Computed values

Within rev-vdW-DF2, a (110) film of TiFe (about 8 Å thick) is found to have a work function φ of 4.65 eV.
The (001) surface of Ta2NbSi6 (space group C222) (6.6 Å film) was studied in PBEsol, where its density of electronic states g(E) within roughly 0.2 eV on either side of the Fermi level equals 0.824 states/eV per atom.
Within PBE, a neutral Nb_i center in TiNb3Al2C2 (space group P3m1, trigonal) (32-atom supercell, elemental reference states) is found to have an E_f of 3.51 eV.
Within PBE+D3(BJ), ordered Hf0.5Ti0.5Se2 (space group P-3m1, trigonal) is found to have a unit-cell parameter a of 3.607 Å and a lattice parameter c of 11.89 Å.
A free-standing 2D crystal of 2H-WSSe (1L) was studied in PBE+D3(BJ) (remark: doubtful), where its ionization energy equals 5.02 eV.
A (11-20) slab of PbSnSTe (space group R3m, rhombohedral) (t_film = 8.8 Å) was studied in LDA, where its CBM depth below vacuum equals 4.04 eV.
Within PBEsol+D3, the (111) surface of antifluorite Li2Se (space group Fm-3m) (10.3 Å film) is found to have an ionization energy of 4.45 eV.
A (11-20)-oriented film of calcium disilicide (CaSi2) (≈8-Å-thick layer) was studied in r2SCAN, where its work function φ equals 3.90 eV.
A (100) slab of KHg2 (space group Imma, orthorhombic) (t_film = 10.2 Å) was studied in r2SCAN+SOC, where its density of electronic states g(E) within roughly 0.2 eV on either side of the Fermi level equals 0.504 states/eV per atom.
A (10-10) slab of ScInGa2O6 (space group P-3m1, trigonal) (t_film = 11.5 Å) was studied in SevenNet-0 (machine-learned potential), where its surface energy per unit area equals 0.88 J m⁻².
Within PBEsol, a (111) slab of L12 FeNi3 (t_film = 6.0 Å) is found to have a magnetization M of 1.22 μ_B/atom.
Within HSE06@PBE, a (11-20) slab of ordered In0.5Al0.5P0.5As0.5 (space group P3m1, trigonal) (t_film = 6.1 Å) is found to have a computed smallest direct gap of 1.947 eV.
As substituting for Te in rock-salt SrTe (space group Fm-3m) (1 in 16) was studied in PBE (remark: doubtful), where its substitution energy E_sub equals 2.27 eV.
The (110) surface of TiAl (space group Pmmm) (4.7 Å film) was studied in MACE-MPA-0 (machine-learned potential), where its surface energy per unit area equals 1.26 J m⁻².
Within PBE+D3(BJ), Zn6P3BrCl2 (space group P31m) is found to have an ω_max(Γ) of the simulation cell of 405.5 1/cm.
Within HSE06@PBE, a (11-20) slab of zinc silicon nitride (ZnSiN2) (space group R3m, rhombohedral) (t_film = 6.1 Å) is found to have a computed smallest direct gap of 2.869 eV.
An O_N center (site 2 of 3) in HfZr3CN3 (space group R3m, rhombohedral) (1 out of 12) was studied in r2SCAN, where its substitution energy E_sub equals -1.66 eV.
A (100) slab of lead dibromide (PbBr2) (space group P42/mnm, tetragonal) (t_film = 7.0 Å) was studied in HSE06@PBE (remark: doubtful: the step to a band edge, which was taken from another method's bands, may not hold here), where its ionization energy equals 7.08 eV.
A (001) slab of bcc elemental iron (t_film = 8.5 Å) was studied in MACE-MPA-0 (machine-learned potential), where its surface energy per unit area equals 2.51 J m⁻². Experiment gives Fe (Im-3m) a mean surface energy of 1.95 J/m².
Within PBEsol, a (11-20) slab of Ru2NiCu (space group R-3m, rhombohedral) (t_film = 7.8 Å) is found to have a surface energy per unit area of 2.75 J m⁻².
CsRbPdBiAs (space group Amm2) was studied in LDA, where its V/N equals 32.8 Å^3/atom.
Sc2FeCoRh2 (space group C2/m, monoclinic) was studied in PET-OMat-S (machine-learned potential), where its V/N equals 15.3 Å^3/atom.
Within HSE06, a (11-20) slab of ferroelectric lithium metaniobate (t_film = 5.1 Å) is found to have a computed smallest direct gap of 4.995 eV. In the lab, bulk LiNbO3 (R3c) shows a smallest direct gap of 4.0 eV (single crystal, 298 K, direct transition).
A neutral V_Mg center in MgScAlO4 (space group R3m, rhombohedral) (+0.5% biaxial epitaxial strain on (0001) (ordered-phase indexing), 28-atom simulation cell) was studied in PBE, where its average outward displacement of the defect's nearest neighbors equals 0.147 Å and its maximum displacement of a host atom from its unrelaxed position equals 0.164 Å.